Computed values

NiBaO2 in P3_121, spins up-up-down by PBEsol+U (remark: doubtful) => total energy relative to the ferromagnetically initialised calculation -16.78 meV per Ni atom